{"formula": "orthorhombic zinc silicon nitride", "case": "manganese substitutional on silicon, 1 in 8", "xc": "r2SCAN", "net spin moment of the cell [μB]": 3, "largest spin moment on one atom [μB]": 2.522}
{"formula": "Cs2TiP2", "sg": "Ibam", "case": "neutral H interstitial, 30-atom cell", "xc": "r2SCAN", "net spin moment of the cell [μB]": 1, "largest spin moment on one atom [μB]": 0.440}